First-principles data

InO2Sn (#12)
functional: MACE-MPA-0 (machine-learned potential)
Hill-averaged shear modulus G_H: 43.24 GPa
Hill-averaged Young's modulus: 113.9 GPa
single-crystal elastic constant C11: 151.8 GPa
single-crystal elastic constant C12: 65.51 GPa
single-crystal elastic constant C13: 67.30 GPa
single-crystal elastic constant C33: 252.3 GPa

ilmenite NiO3Ti
functional: LAK
remark: not the ground state
maximum spin magnetic moment on a single atom: 1.680 μ_B
observed: ordered moment = 2.25 μB (ilmenite, for Ni)

Te2Ti (#186), substitutional Bi on the Te site (site 1 of 2), 1 out of 16
functional: LDA
average DOS within approximately ±0.4 eV of the Fermi level: 0.532 states/eV per atom

GaInAs2 (Pmc21), (110) surface, 10.7 Å film
functional: sX-LDA
E_vac − E_CBM: 4.2 eV

ordered GeS0.125Se0.625Te0.25 (#6), substitutional Bi on the Te site (site 2 of 2), 1 out of 4
functional: r2SCAN+rVV10
substitution energy E_sub: 1.5 eV

FeMnNi3Pt3 (#115), substitutional Ti on the Mn site, 1 out of 4
functional: PBEsol
average DOS within approximately ±0.4 eV of the Fermi level: 0.774 states/eV per atom
DOS spin polarization near E_F: -18.57 %
M_tot per cell: 34.22 μ_B
maximum spin magnetic moment on a single atom: 3.640 μ_B

In2AlP2As (P1)
functional: r2SCAN
V/N: 25 Å³/atom

LaNaS4Sr2 (#10), neutral Na on the La site, cell size N_atoms = 32
functional: N12
remark: doubtful: the moment doesn't fit the electron count, so bands are partly filled on this k-mesh
M_tot per cell: 1.448 μ_B
maximum spin magnetic moment on a single atom: 0.170 μ_B

BaCrF8Sr2 (#2), neutral Ba on the Sr site, supercell size: 36 atoms, reference: pure elements
functional: PBEsol
defect formation enthalpy ΔH_f: 0.2 eV

AlPS4 (C2/m), neutral P interstitial, 48-atom cell, from the pure elements
functional: vdW-DF2
remark: doubtful: it includes the strain energy of another functional's geometry
defect formation enthalpy ΔH_f: 3.0 eV

Ca4PbTe5(100) slab (#139), 9.0-Å-thick slab
functional: HSE06
E_surf: 0.5 J/m²

P3S4Sc8 (#12), neutral S vacancy (site 2 of 3), cell size N_atoms = 30
functional: MS-B86bl
average DOS within approximately ±0.4 eV of the Fermi level: 0.446 states/eV per atom

CdI6Sn2 (#12), neutral I vacancy (next to 2 Cd and 1 Sn), cell size N_atoms = 27
functional: HSE06+D3(BJ)
calculated largest eigenvalue gap in the neighborhood of the Fermi level: 1.651 eV
calculated HOMO-LUMO gap: 0.000 eV

rock-salt MgSe (Fm-3m)
functional: r2SCAN
photon energy at which the absorption coefficient reaches 10 μm⁻¹: 4.267 eV
reflectivity at 589 nm: 19.30 %
refractive index at 589 nm: 2.567
extinction coefficient κ (λ = 589 nm): 0.000
refractive index at 193 nm: 2.133
extinction coefficient κ (λ = 193 nm): 2.381
observed: refractive index = 2.44 (rock salt, at 589 nm)

CoHfMnNb(110) slab (#216), 8.7-Å-thick slab
functional: optB88-vdW
magnetic moment: 0.4 μB/atom

Ga6SSe3Te2 (#8), nanosheet, N = 2 layers
functional: rev-vdW-DF2
harmonic average of the effective mass of holes over crystal directions: 0.506 m_0